HISS predicts that the O interstitial near the SiO$_2$/4H-SiC(1$\bar{1}$00) interface (host a-SiO$_2$, depth from interface 2: 0.1 Å, bonded neighbors: 3 Si at q = +2, 2 Si at q = -2) (remark: one site in one model; one charge is only metastable; its rebonding leaves an atom further out short of a bond; the same calculation in HSE06 missed its lab check) has a transition level above valence band of 4H-SiC (0/-1) of 3.75 eV.